Simulation summary

* strontium magnesium palladium antimonide (Sr<sub>2</sub>MgPd<sub>4</sub>Sb<sub>3</sub>) [#115], neutral Sb-site vacancy (4-fold site), 30-atom cell, from the pure elements: OFR2 (remark: doubtful: it includes the strain energy of another functional's geometry) E<sub>f</sub> 3.80 eV
* potassium sodium chromium hydride (K<sub>2</sub>NaCrH<sub>6</sub>) [#225]: DFT (r2SCAN) net magnetization 0.30 μB/atom
* platinum tantalum selenide (PtTa<sub>2</sub>Se<sub>6</sub>), atomically thin sheet: r2SCAN+SOC vacuum work function 5.08 eV
* manganese aluminum silicide (MnAlSi) [#62], (010) face, 7.6 Å film: DFT (LDA) (remark: doubtful) net magnetization 0.36 μB/atom
* intermetallic Sc<sub>4</sub>RhNi<sub>2</sub> [#166], neutral Ni self-interstitial, 28-atom cell: DFT (r2SCAN) maximum host-atom displacement 0.037 Å
* sodium mercury selenide (NaHgSe) [#12]: r2SCAN-L electron effective mass m* 0.25 m_0
* intermetallic Nb<sub>2</sub>IrPd (110) surface [#123], 7.9 Å film: DFT-PBEsol surface energy 2.61 J m⁻²
* K2NaCdF6 [I4/m], neutral F vacancy (2-fold site), 30-atom cell, from the pure elements: DFT (r2SCAN) E<sub>f</sub> 0.84 eV
* Ag<sub>2</sub>HgGeSe<sub>2</sub>Te<sub>2</sub> (110) surface [#42], 6.1 Å film: DFT-PBEsol (remark: doubtful: the cells may differ in a second way, such as a distortion that only some of them made, so their differences needn't come from the stated change) IP 5.33 eV
* lanthanum manganese iridium silicide (La<sub>2</sub>MnIr<sub>3</sub>Si<sub>4</sub>) [#21], Al substitutional on Si (site 3 of 3), 1 in 12: hybrid DFT (HSE06) average DOS within approximately ±0.4 eV of the Fermi level 0.465 states/eV per atom, degree of spin polarisation around E<sub>F</sub> 2.67 %, total magnetic moment per cell 11.73 μB, maximum local spin moment 4.090 μB
* VNCl<sub>4</sub> [#2], neutral N-site vacancy, 36-atom cell: vdW-DF2 calculated energy separation between the highest filled and lowest empty states 0.375 eV
* In2Ga2AlP4Sb [Pm]: DFT (r2SCAN) In–neighbour distance averaged over the 4 closest atoms 2.594 Å, Ga–neighbour distance averaged over the 4 closest atoms 2.453 Å
* Ga<sub>6</sub>PAs<sub>5</sub> [#146], neutral Ga-site vacancy (site 3 of 4), 24-atom cell: DFT (r2SCAN) average outward relaxation of the first-neighbor shell around the defect -0.175 Å, maximum host-atom displacement 0.206 Å
* HfSTe [#10]: r2SCAN+D3(BJ) calculated band gap 0.00 eV
* scandium bismuth oxide (Sc<sub>4</sub>Bi<sub>2</sub>O) [#139], (100) face, 10.7 Å film: hybrid DFT (HSE06) calculated band gap 0.00 eV
* titanium gallium carbide (Ti<sub>6</sub>Ga<sub>2</sub>C) [#123], W substitutional on Ti (12-fold site), 1 in 24: SG4 average DOS within approximately ±0.4 eV of the Fermi level 0.999 states/eV per atom
* ReSeTe, S substitutional on Se (site 1 of 2) in a sheet, 1 in 12: hybrid DFT (HSE06) substitutional energy -0.29 eV
* lanthanum oxide [#167]: MGGAC calculated smallest direct gap 4.782 eV; vs experimental value: La2O3 (C-form, Ia-3): optical gap = 5.6 eV (film, onset of strong absorption, UV absorption edge)
* La<sub>2</sub>VAsO<sub>8</sub> [#119]: M11-L (remark: doubtful) hole effective mass (harmonic mean over directions) 4.631 m_0
* intermetallic Ni<sub>2</sub>CuAl<sub>2</sub> [#156]: SevenNet-l3i5 (machine-learned potential) shear modulus (VRH average) 45.53 GPa, E<sub>VRH</sub> 123.5 GPa, elastic tensor component C<sub>11</sub> 204.5 GPa, elastic tensor component C<sub>12</sub> 126.6 GPa, elastic tensor component C<sub>13</sub> 90.13 GPa, elastic tensor component C<sub>33</sub> 268.7 GPa
* IrGaGe2 [Cmcm], (110) surface, 7.1 Å film: DFT (r2SCAN) average DOS within approximately ±0.2 eV of the Fermi level 0.365 states/eV per atom
* silver tin selenide (Ag<sub>2</sub>SnSe<sub>3</sub>) [#44]: DFT (r2SCAN) formation energy per atom -0.28 eV/atom
* Zr<sub>4</sub>I<sub>4</sub>BrCl<sub>3</sub> [#1]: DFT (LDA) (remark: doubtful: it includes the strain energy of another functional's geometry) formation energy per atom -1.57 eV/atom
* In<sub>12</sub>SeS<sub>3</sub> [#166]: DFT-PBEsol S-wave velocity of the polycrystalline material 1.549 km s⁻¹, Θ<sub>D</sub> (elastic) 177.1 K
* barium lanthanum tantalum oxide (Ba<sub>2</sub>LaTaO<sub>6</sub>) [#148], Na substitutional on Ta, 1 in 4: hybrid DFT (HSE06) (remark: doubtful: it includes the strain energy of another functional's geometry) substitutional energy 15.30 eV
* HfTi<sub>2</sub>GeO<sub>8</sub> [#8], In substitutional on Ti (5-fold site), 1 in 6: r2SCAN+rVV10 calculated energy separation between the highest filled and lowest empty states 1.333 eV
* Ti<sub>4</sub>SnN<sub>2</sub>O [#187], neutral Ti-site vacancy (3-fold site), 32-atom cell: DFT (r2SCAN) average outward relaxation of the first-neighbor shell around the defect 0.045 Å, maximum host-atom displacement 0.089 Å
* fluorite-type PtSn<sub>2</sub>, W substitutional on Sn, 1 in 16: hybrid DFT (HSE06) average DOS within approximately ±0.4 eV of the Fermi level 0.339 states/eV per atom
* Cd<sub>4</sub>Se<sub>3</sub>Te [#6], As substitutional on Se (site 3 of 3), 1 in 12: DFT (r2SCAN) length of lattice vector a 7.243 Å, lattice parameter b 4.359 Å, unit-cell edge length c 7.677 Å, average distance from the impurity site to the 4 nearest atoms 2.586 Å, relative change in mean atomic volume -0.263 %
* CaAu2GaGe [P4/nmm], neutral Au-on-Ge antisite, 30-atom cell: DFT (LDA) average DOS within approximately ±0.4 eV of the Fermi level 0.413 states/eV per atom
* trirutile MgBi<sub>2</sub>O<sub>6</sub>, P substitutional on O (site 2 of 2), 1 in 24: DFT (r2SCAN) (remark: doubtful) total magnetic moment per cell 1 μB, maximum local spin moment 0.111 μB
* platinum palladium silicide (PtPdSi<sub>2</sub>) [#26], Ge substitutional on Si (next to 2 Pd, 4 Pt and 2 Si), 12.5% Ge: DFT-PBEsol average DOS within approximately ±0.4 eV of the Fermi level 0.262 states/eV per atom